DFT results

amorphous Al₂O₃ with 7.2 OH per 100 Å² of surface, reaction MoCl5 → MoCl4* + Cl* at a full inhibitor layer of (dimethylamino)dimethyl(octyl)silane (bound by SiMe2(nOct)(NMe2) + H* → SiC10H23* + C2H7N; 2.7 per nm²), less one molecule per cell,, 1.11 nm² cell by optB88-vdW//r2SCAN+rVV10 (remark: not checked against measurements; energies may be too low, as the slab itself rearranged; in the adsorbed product the ligand only bridges to the surface; one patch of a glass that a learned potential made; the slab has a lower form) → reaction energy (from the separated reactants to the adsorbed products) -1.01 eV
amorphous InGaZnO4 of low density (5.53 g/cm³), In atom (bonded to 5 O; 3.84 Å from the defect) at an O vacancy (charge +2; the missing O was bonded to 3 In; nearest metals In at 2.3 Å, In at 2.4 Å, In at 3.0 Å, Ga at 3.5 Å and In at 3.6 Å) by DFT-r2SCAN (remark: not checked against measurements; a learned potential made the glass; includes a lasting rearrangement of the glass; without the cell's charged background, about 0.2 eV higher per unit of positive charge; with the core hole its sign may differ) → initial-state In 1s binding-energy shift (relative to its element's mean in the defect-free film) -0.06 eV, initial-state In 1s binding-energy shift (relative to the same atom without the defect) -0.09 eV
interstitial H at the coincidence interface of Al-terminated θ-CuAl2(001) with Ti(0001), one solute atom per 1.08 nm², matched at 3:15 surface cells, rotated by 15°, Ti strained by 0.1% and -3.6% by RPBE (remark: not checked against measurements; an idealized interface, with no sites tried inside the Ti; the partner has distorted; the interface was relaxed in a higher electronic state) → segregation energy from an interstitial site in bulk CuAl2 (negative if bound) (most stable site) -1.03 eV
migration of the B atom deeper into CoSi₂ at its Si-terminated (111) surface, 2.0 B atoms/nm², from its most stable site on the surface to that up to 2.58 Å deep by rev-vdW-DF2 + harmonic transition-state theory (remark: not checked against measurements; the thin clean slab is slightly more stable with its upper planes slid) → log10 of the rate constant in s⁻¹ (200 °C) -1.7, log10 of the rate constant in s⁻¹ (300 °C) 0.8, log10 of the rate constant in s⁻¹ (400 °C) 2.6
P42/nmc tetragonal ZrO₂, Lu on 6.25% of cation sites, compensating O vacancies on 1.56% of O sites, clamped to the polar phase's (111) plane at 0% biaxial strain, in its own lowest orientation, one quasi-random Zr30Lu2O63 cell by DFT (LDA) (remark: not checked against measurements) → shortest edge of the pseudocubic cell 5.040 Å, middle edge of the pseudocubic cell 5.049 Å, longest edge of the pseudocubic cell 5.120 Å
the gas-phase reaction Hdmpd → dmpd + H, Hdmpd: 2,4-dimethyl-1,3-pentadiene, dmpd: 2,4-dimethylpentadienyl by CCSD(T)//PBE0-D3(BJ) (remark: not checked against measurements) → reaction enthalpy at 298 K 350.9 kJ/mol
aqueous conversion of [NbO(O2)(OH)3(H2O)]²⁻ (distorted pentagonal bipyramidal, singlet, ligand bound by 2 O) to [NbO(O2)(OH)3]²⁻ (pentagonal pyramidal, singlet, ligand bound by 2 O), balanced by liquid water; ligand, in any protonation state: peroxide by ωB97M-V/SMD//B3LYP-D4 with no outer waters (remark: not checked against measurements) → standard Gibbs energy change at 25 °C -3.5 kJ/mol
the 180° domain wall on (31-40) in wurtzite GaN, an IDB* with a kink every 3½ cells, whose step moves those kinks, at -3% biaxial strain across the polar axis by LDA on r2SCAN+rVV10 geometries (remark: not checked against measurements) → wall energy 462.3 mJ/m², barrier for the whole wall to move one step 204.7 mJ/m²
N2H4 adsorbed on Mo(110) precovered with 1.7 (Cp) per nm², 1.75 nm² cell by rev-vdW-DF2 (remark: this method missed its lab check on clean surfaces; the clean surface's cell may differ in width) → change in adsorption energy from the clean surface (positive if weaker) 0.30 eV
W (tungsten) [Im3̄m], substitutional titanium dopant (Ti(W)) by optB86b-vdW on r2SCAN geometries (remark: not checked against measurements) → solution energy (against bulk Ti) -0.88 eV
α-quartz SiO2 [P3221], Pd on Si's site, net spin 1 μB at charge +1 and 2 μB at charge 0 by r2SCAN + one-dimensional multiphonon theory with HSE06 coupling (remark: the spin is unsure; a lower state was found; from an extrapolated curve; such values missed their lab check badly, and real capture can be far faster) → direct multiphonon capture cross-section at 300 K (hole capture at charge 0) 3.4e-16 cm²
a-InGaZnO (In:Ga:Zn = 2:1:1), O atom (bonded to 3 In and 1 Zn at 1.96 to 2.32 Å), defect-free, quenched sample 6 by HSE06 on r2SCAN geometries (remark: such values missed their lab check; a learned potential made the glass) → quadrupole coupling C_Q of ¹⁷O 2.41 MHz
single gas-phase pair of neutral N and Sn atoms, lowest electronic state found, relative to the separate atoms by scalar-relativistic PBE0 (remark: not checked against measurements) → interaction energy (1.6 Å apart) -0.961 eV, interaction energy (1.8 Å apart) -2.493 eV
zincblende GeSi, palladium atom occupying a germanium lattice site (Pd(Ge)), ordered model, neutral, 1e20 defects/cm³ by PBEsol (partly with r2SCAN force constants) + T-matrix and Boltzmann transport (remark: the same calculation in r2SCAN missed its lab check; rough, as its electronic state depends on the k-points; the real, disordered material conducts heat much less well; the force constants are rough) → lattice thermal conductivity at 300 K (with only the defect's mass change) 84.8 W/(m K), lattice thermal conductivity at 300 K (with only the defect's force-constant change) 25.4 W/(m K)
w-AlN:Lu with Lu at 16.7% of cation sites, (0001) film at +2% biaxial strain, one quasi-random Al40Lu8N48 cell by r2SCAN+rVV10 (remark: not checked against measurements) → lattice constant a 3.271 Å, lattice constant c 4.959 Å
dissociation of adsorbed CHC(C)OH into adsorbed CHC(C)O and H on Rh(211) by rev-vdW-DF2 → O-H distance in the transition state (breaking bond) 1.46 Å, magnitude of the transition state's imaginary frequency (rigid slab) 1112 cm-1, net Bader charge on the adsorbate in the transition state -0.50 e, zero-point correction to the forward barrier -0.18 eV